{"compound": "Mg_3 cluster adsorbed on the α-cristobalite SiO2(101) surface at a coverage of 4.9 single silanols/nm²", "system": "lowest in energy among the heaped or upright isomers", "method": "r2SCAN+rVV10", "remark": "may include a change of the surface itself", "shortest Mg-Mg internuclear distance in the cluster [angstrom]": 3.07, "min. distance to a surface oxygen atom [angstrom]": 2.20, "sum of the Bader charges of the cluster atoms [e]": 0.40, "cluster-projected net spin moment, Hirshfeld scheme [μB]": 0.0, "cluster–support adhesion energy, E_adh (gas-phase cluster fixed in the adsorbed geometry as reference, positive for binding) [eV]": 0.66}
{"compound": "Mg_2 cluster on the clean W-terminated WC(0001) surface", "system": "lowest in energy among the heaped or upright isomers", "method": "r2SCAN+rVV10", "remark": "the heaped form may be barely stable, or a saddle", "shortest Mg-Mg internuclear distance in the cluster [angstrom]": 3.02, "min. distance to a surface tungsten atom [angstrom]": 2.91, "sum of the Bader charges of the cluster atoms [e]": 1.10, "cluster-projected net spin moment, Hirshfeld scheme [μB]": 0.4, "cluster–support adhesion energy, E_adh (gas-phase cluster fixed in the adsorbed geometry as reference, positive for binding) [eV]": 2.56}